First-principles data

hybrid DFT (HSE06) predicts that Ir on Si's site in diamond cubic Si [Fd-3m] (charge 0, spin 1/2, about C3v symmetry, nucleus: Si with 4 Si at 2.35 to 2.36 Å, 3.95 Å from the atom with the most spin, mean of 3 alike) has an atomic spin population (Voronoi partitioning) of 0.045 electrons, a s-orbital spin population in the atom's PAW sphere of 0.005 electrons, a site-projected net spin of p character (PAW sphere) of 0.016 electrons and a d-orbital spin population in the atom's PAW sphere of 0.001 electrons.